Calculated properties

InGa₅P₃SbAs₂ (space group Pm) by DFT-PBEsol => energy of mixing from InGa5P3As3 and InGa5P3Sb3 in the Pm structure 7.813 meV/atom